Crystal & Space group & System & Functional & Hole effective mass m$_{h}$* harmonically averaged over directions [m₀] & Energy relative to the unstrained structure [meV per atom] & Uniaxial stress σ (positive in tension) [GPa] \\
\hline
AlBr$_{6}$GaPb & R3 & -0.5% uniaxial strain along [11-20] & rev-vdW-DF2 & 1.227 & 0.064 & -0.074 \\